First-principles data

Cu16 Ge1 S16 Si8 Te16 Zn7 [P2]
functional: r2SCANh
volume: 22 Å³ per atom

C8 Ca1 O8 Zr12 [R-3m]
functional: r2SCAN
volume: 14 Å³ per atom